Calculated properties

We ran HSEsol on Cu2ZnMnAs2O8 [#12] and found that its heat of formation is -1.31 eV per atom. When MnMo3 [#225] is calculated with r2SCAN, the heat of formation is 0.13 eV per atom. We ran r2SCAN on scandium fluoride [#52] and found that its heat of formation is -4.17 eV per atom. Experiment gives ScF3 (Pm-3m) a formation enthalpy of -396 kcal/mol, or -4.293 eV/atom (298 K). We ran r2SCAN+rVV10 on InZn2AgSe4 [#121] and found that its heat of formation is -0.65 eV per atom. We ran r2SCAN on Zn6Fe10S21 [P1] and found that its heat of formation is -0.63 eV per atom. When TiCr2AlN4 [#166] is calculated with r2SCAN, the heat of formation is -0.98 eV per atom. We ran r2SCAN on RuY2O6 [#5] and found that its heat of formation is -2.57 eV per atom. When Sc2CuTe2F4 [#63] is calculated with r2SCAN+rVV10, the heat of formation is -2.77 eV per atom. When SnFeAs [#164] is calculated with r2SCAN+rVV10, the heat of formation is -0.05 eV per atom. We ran HSEsol on Ba2Sb2Te5 [#14] (no spin) and found that its heat of formation is -0.96 eV per atom. We ran HSE06 on Ba3YWAs5 [P-1] and found that its heat of formation is -1.07 eV per atom. When TcNiSi2 [P4/mmm] is calculated with r2SCAN, the heat of formation is -0.39 eV per atom. When Be2Cu2GeO5 [#36] is calculated with r2SCAN, the heat of formation is -1.65 eV per atom. We ran r2SCAN+rVV10 on Au4S [Pm] and found that its heat of formation is 0.00 eV per atom. We ran r2SCAN on Ga2BeGeN4 [#82] and found that its heat of formation is -0.69 eV per atom. When chlorine monofluoride [#36] is calculated with rev-vdW-DF2, the heat of formation is -0.44 eV per atom. When Sr3Nb2As4 [R-3m] is calculated with r2SCAN, the heat of formation is -0.81 eV per atom. When ScNiZn3Bi4 [Pm] is calculated with r2SCAN+rVV10, the heat of formation is -0.20 eV per atom. When RuIn2O5 [#164] is calculated with r2SCAN, the heat of formation is -1.32 eV per atom. We ran r2SCAN on cobalt distannide [#140] and found that its heat of formation is 0.11 eV per atom. When PdCo4S5 [#82] is calculated with r2SCAN, the heat of formation is -0.40 eV per atom. When Pd2NiO3 [#8] is calculated with r2SCAN+U, the heat of formation is -0.82 eV per atom. When Mo6CuTe8 [#2] (no spin) is calculated with r2SCAN, the heat of formation is -0.22 eV per atom. When Mg2Ca3As2S2 [#166] is calculated with r2SCAN, the heat of formation is -1.70 eV per atom.